Simulation summary

Crystal  Space group  Case  Method  Remark  Result  observed
UAs  P6_3/mmc, #194  -  r²SCAN  doubtful  lowest ω_opt(Γ) (< 0 if imaginary) 54.65 1/cm  -
ordered Zr0.5Ti0.5Co  P4_2/mmc, #131  -  PBEsol+DMFT  -  largest lasting magnetic moment of any d shell in the paramagnetic regime 0.544 μB; largest instantaneous d-shell moment m_inst 1.626 μB; effective mass enhancement 1.798  -
γ′-Ni3Al  Pm-3m, #221  -2% isotropic strain within the (001) plane  r²SCAN  -  net magnetization 0.22 μB per atom  unstrained Ni3Al (L12, Pm-3m): saturation moment per atom 0.0575 μB
Nb2Ni  Fmmm, #69  -  HISS  -  atomic volume 15.2 A^3/atom  -
Pd4PtSe  C2/m, #12  -  PBEsol  -  D(E) averaged from about 0.2 eV below to about 0.2 eV above EF 0.739 states/eV per atom  -
AuCu3Sn4  C2/m, #12  -  PET-MAD-S 1.6 (machine-learned potential)  -  isotropic shear modulus μ (Hill approximation) 27.84 GPa; modulus of elasticity (Hill average) 75.20 GPa; Hill-averaged Poisson ratio 0.351; vL (polycrystal) 3.655 km/s; vt (polycrystal) 1.753 km/s; Debye temperature from elastic constants 217.1 K  -
RbCuZnS2  Cmme, #67  -  TM  -  atomic volume 21.9 A^3/atom  -
C10H10Br6IN2P  C2/m, #12  -  DD-r²SCANH  -  computed minimum vertical band gap 3.172 eV  -